Simulation summary

crystal, theory, stretched C-H bond length in the TS geometry (bond breaking) [Å], magnitude of the imaginary frequency at the transition state in the rigid-slab approximation [cm-1], total net Bader charge of the adsorbed species in the TS geometry [e], zero-point energy correction to the forward activation energy [eV]
"HfSi(210) surface reaction CH3O* → HCHO* + H* (Si-terminated slab, cell edges b < c < a)", rev-vdW-DF2, 1.71, 846, -1.07, -0.19